Computed values

crystal	symmetry	case	functional	result	observed
ordered Cd0.5Zn0.5Se	P-4m2, No. 115	-	an independent-particle absorption spectrum (r²SCAN, shifted to HSE06's gap)	computed height of the onset of absorption above the band gap 0.05 eV	-
Ba2MgH6	P-3m1, No. 164	-	an independent-particle absorption spectrum (r²SCAN, shifted to HSE06's gap)	computed height of the onset of absorption above the band gap 0.16 eV; birefringence at 589 nm 0.037; refractive index at 589 nm 2.13	-
Bi2O3	Pccn	-	an independent-particle absorption spectrum (r²SCAN, shifted to HSE06's gap)	computed height of the onset of absorption above the band gap 0.57 eV; birefringence at 589 nm 0.134; refractive index at 589 nm 2.26	Bi2O3 (α (bismite), P21/c): refractive index = 2.42 (at 589 nm)
brookite TiO2	Pbca, No. 61	-	an independent-particle absorption spectrum (r²SCAN, shifted to HSE06's gap)	computed height of the onset of absorption above the band gap 0.40 eV; birefringence at 589 nm 0.091; refractive index at 589 nm 2.46	size of the birefringence = 0.122 (brookite, single crystal, at 589 nm), refractive index = 2.6 (brookite, at 589 nm, single value)
Bi4MgTe7	P-3m1, No. 164	-	an independent-particle absorption spectrum (r²SCAN, shifted to HSE06's gap)	computed height of the onset of absorption above the band gap 0.18 eV	-
SiSe	Pnma, No. 62	-	an independent-particle absorption spectrum (r²SCAN, shifted to HSE06's gap)	computed height of the onset of absorption above the band gap 1.07 eV; birefringence at 589 nm 0.579; refractive index at 589 nm 4.47	-
Rb2AgScF6	Fm-3m, No. 225	gap: HSE06, wavelength: 193, thickness: 500	an independent-particle absorption spectrum (r²SCAN, shifted to HSE06's gap)	computed height of the onset of absorption above the band gap 0.96 eV; refractive index at 193 nm 1.66; birefringence at 193 nm 0.000	-
lithium niobite (LiNbO2)	-	gap: HSE06, wavelength: 800, thickness: 500	an independent-particle absorption spectrum (r²SCAN, shifted to HSE06's gap)	computed height of the onset of absorption above the band gap 0.00 eV; refractive index at 800 nm 2.91; birefringence at 800 nm 1.110	-